Calculated properties

Task: estimate the transition-state theory on optB88-vdW//r2SCAN+rVV10 result for the reaction Ge2H6 → Ge2H5* + H* (with the H going to the surface's O) on a-HfO2 with a surface OH coverage of 6.7 per nm² (at a gas pressure of 10 Pa, in a 1.19 nm² simulation cell) (remark: r2SCAN+rVV10 missed its lab check on sticking probabilities; one patch of a glass that a learned potential made; other bonds change too; the product can fall back, so it assumes a further step that takes 1 s; with estimated vibrations).
Answer: log10 of the net turnover frequency in s⁻¹ at 150 °C, neglecting competing reactions -11.1, log10 of the net turnover frequency in s⁻¹ at 250 °C, neglecting competing reactions -11.5, log10 of the net turnover frequency in s⁻¹ at 350 °C, neglecting competing reactions -11.7 and log10 of the net turnover frequency in s⁻¹ at 450 °C, neglecting competing reactions -11.9